Computed values

Compound; Symmetry; Method; Energy of mixing from CsCdAs and CsZnAs in the P4/nmm structure [meV/atom]
Cs4Zn3CdAs4; I-42m; hybrid DFT (HSE06); 8.139